Computed values

With rev-vdW-DF2, we obtain for a 4-layer MoS2 slab with stacking order AbA-BcB-AbA-BaB (sites lettered from the bottom, anions in capitals) (remark: not checked against measurements) an a (constrained to the monolayer lattice constant a_ML) of 3.163 Å, an interlayer binding energy per interface of 22.69 meV Å⁻², an electrostatic potential step Δφ across the slab (vacuum above minus below) of 0.0 mV and an out-of-plane 2D polarization (positive upward) of 0.000 pC/m.

Calculations on a bilayer of α-In2Se3-type Ga2Se3 (fourfold side down) on α-In2Se3-type Ga2Se3 (fourfold side up) sliding from AcBbA BcCaB to AcBbA CaAbC stacking (sites lettered from the bottom, anions in capitals) with LDA (remark: not checked against measurements) yield an a (constrained to the monolayer lattice constant a_ML) of 3.736 Å, a change in the electrostatic potential jump, upper minus lower vacuum of 57.4 mV, a switchable 2D polarisation (half the magnitude of the change in vertical dipole per unit area) of 0.254 pC/m, an interlayer shear strength of 301 MPa, a second-order 2D elastic constant C11 of a single sheet of 96.1 N/m and a second-order 2D elastic constant C12 of a single sheet of 38.0 N/m.

With optB86b-vdW, we obtain for a 6-layer stack of H-MoTe2 in AbA BcB AbA BcB AbA BcB stacking (sites lettered from the bottom, anions in capitals) (remark: not checked against measurements) an a (constrained to the monolayer lattice constant a_ML) of 3.518 Å, an interlayer binding energy per interface of 24.94 meV Å⁻², an electrostatic potential step Δφ across the slab (vacuum above minus below) of -56.7 mV and an out-of-plane 2D polarization (positive upward) of -0.502 pC/m.

With r2SCAN+rVV10, we obtain for a 5-layer stack of GaS in AbbA CaaC AbbA CaaC AbbA stacking (sites lettered from the bottom, anions in capitals) an a (constrained to the monolayer lattice constant a_ML) of 3.576 Å.

Calculations on a 3-layer stack of BN in Ab Ca Ac stacking (sites lettered from the bottom, anions in capitals) with r2SCAN+rVV10 yield an a (constrained to the monolayer lattice constant a_ML) of 2.498 Å.

With rev-vdW-DF2, we obtain for a parallel-stacked heterobilayer of SnSe2 on GaSe sliding from the AbbA BcA to the AbbA CaB configuration (sites lettered from the bottom, anions in capitals, strained to a common lattice) (remark: not checked against measurements) a lattice parameter a of 3.809 Å, a change in the electrostatic potential jump, upper minus lower vacuum of 77.5 mV and a switchable 2D polarisation (half the magnitude of the change in vertical dipole per unit area) of 0.343 pC/m.

Calculations on anti-aligned bilayer PtS2 under interlayer sliding (initial stacking AbC AcB, final stacking AbC BaC) (at +4% biaxial strain, sites lettered from the bottom, anions in capitals) with rev-vdW-DF2 (remark: not checked against measurements) yield a lattice constant (fixed at the monolayer value under this strain) of 3.688 Å, a change in the electrostatic potential jump, upper minus lower vacuum of -199.3 mV, a switchable 2D polarisation (half the magnitude of the change in vertical dipole per unit area) of 0.882 pC/m, a second-order 2D elastic constant C11 of a single sheet of 75.8 N/m and a second-order 2D elastic constant C12 of a single sheet of 12.5 N/m.

Calculations on parallel-stacked bilayer MoSe2 along the AbA BcB → AbA CaC sliding path (under a vertical pressure of 2 GPa, sites lettered from the bottom, anions in capitals) with rev-vdW-DF2 (remark: not checked against measurements) yield an a (constrained to the monolayer lattice constant a_ML) of 3.294 Å, a change in the electrostatic potential jump, upper minus lower vacuum of 158.9 mV, a switchable 2D polarisation (half the magnitude of the change in vertical dipole per unit area) of 0.704 pC/m, a second-order 2D elastic constant C11 of a single sheet of 115.6 N/m and a second-order 2D elastic constant C12 of a single sheet of 25.0 N/m.

Calculations on a sliding vdW homobilayer of InSe (0° twist, initial stacking AbbA BccB, final stacking AbbA CaaC) (at +4% biaxial strain, sites lettered from the bottom, anions in capitals) with r2SCAN+rVV10 (remark: not checked against measurements) yield a lattice constant (fixed at the monolayer value under this strain) of 4.165 Å, a change in the electrostatic potential jump, upper minus lower vacuum of -56.4 mV, a switchable 2D polarisation (half the magnitude of the change in vertical dipole per unit area) of 0.250 pC/m, an energy per unit area required to separate the layers of 14.91 meV Å⁻², a barrier height along the sliding path of 25.70 meV per unit cell and an interlayer slip barrier per unit interface area of 1.710 meV Å⁻².

Calculations on a MoS2/WS2/MoS2 trilayer with AbA BcB CbC stacking (bottom to top) (sites lettered from the bottom, anions in capitals, strained to a common lattice) with optB86b-vdW (remark: not checked against measurements) yield a lattice parameter a of 3.164 Å, an interlayer binding energy per interface of 25.11 meV Å⁻², an electrostatic potential step Δφ across the slab (vacuum above minus below) of -56.9 mV and an out-of-plane 2D polarization (positive upward) of -0.504 pC/m.

Calculations on a stack of MoSe2, MoSe2 and WSe2 (bottom to top) in AbA BcB CbC stacking (sites lettered from the bottom, anions in capitals, strained to a common lattice) with rev-vdW-DF2 (remark: not checked against measurements) yield a lattice parameter a of 3.296 Å, an interlayer binding energy per interface of 22.82 meV Å⁻², an electrostatic potential step Δφ across the slab (vacuum above minus below) of -14.9 mV and an out-of-plane 2D polarization (positive upward) of -0.132 pC/m.

With rev-vdW-DF2, we obtain for a 5-layer stack of WS2 in AbA BcB CaC AcA CbC stacking (sites lettered from the bottom, anions in capitals) (remark: not checked against measurements) an a (constrained to the monolayer lattice constant a_ML) of 3.170 Å, an interlayer binding energy per interface of 22.63 meV Å⁻², an electrostatic potential step Δφ across the slab (vacuum above minus below) of -183.4 mV and an out-of-plane 2D polarization (positive upward) of -1.624 pC/m.

With r²SCAN, we obtain for ML α-In2Se3 (at -1% biaxial strain, relaxed from a polar start, fourfold metal below and sixfold above) (remark: not checked against measurements) a lattice parameter a of 4.012 Å, an out-of-plane distance Δz between the two surface atomic planes of 6.79 Å, a height of the middle anion above the metals' mean of 0.406 Å, an out-of-plane 2D polarization (positive upward) of -12.07 pC/m, an electrostatic potential step ΔV (upper minus lower vacuum) of -1.363 V and a mean in-plane 2D stress (positive if tensile) of -1.08 N/m.

Calculations on anti-aligned bilayer PtSe2 under interlayer sliding (initial stacking AbC AcB, final stacking AbC BaC) (under a vertical pressure of 8 GPa, sites lettered from the bottom, anions in capitals) with optB86b-vdW (remark: not checked against measurements) yield an a (constrained to the monolayer lattice constant a_ML) of 3.710 Å, a change in the electrostatic potential jump, upper minus lower vacuum of -279.5 mV, a switchable 2D polarisation (half the magnitude of the change in vertical dipole per unit area) of 1.237 pC/m, a second-order 2D elastic constant C11 of a single sheet of 72.1 N/m and a second-order 2D elastic constant C12 of a single sheet of 20.2 N/m.

With optB86b-vdW, we obtain for a 4-layer stack of WSi2N4 in AbBcBbA BcCaCcB AbBcBbA BcCaCcB stacking (sites lettered from the bottom, anions in capitals) (remark: not checked against measurements) an a (constrained to the monolayer lattice constant a_ML) of 2.908 Å, an interlayer binding energy per interface of 27.57 meV Å⁻², an electrostatic potential step Δφ across the slab (vacuum above minus below) of 142.0 mV and an out-of-plane 2D polarization (positive upward) of 1.257 pC/m.

With rev-vdW-DF2, we obtain for anti-aligned bilayer HfS2 under interlayer sliding (initial stacking AbC AcB, final stacking AbC BaC) (at -4% biaxial strain, sites lettered from the bottom, anions in capitals) (remark: not checked against measurements) a lattice constant (fixed at the monolayer value under this strain) of 3.472 Å, a change in the electrostatic potential jump, upper minus lower vacuum of -168.8 mV, a switchable 2D polarisation (half the magnitude of the change in vertical dipole per unit area) of 0.747 pC/m, a second-order 2D elastic constant C11 of a single sheet of 105.7 N/m and a second-order 2D elastic constant C12 of a single sheet of 25.3 N/m.